Computed values

Q: What does r2SCAN give for Li2HgIn2S5 (lithium mercury indium sulfide) (#8)?
A: The total magnetic moment per atom is 0.00 μ_B/atom.

Q: What does r2SCAN give for Ra2InNbO6 (Fm-3m)?
A: The G-modulus is 84 GPa and the E-modulus is 213 GPa.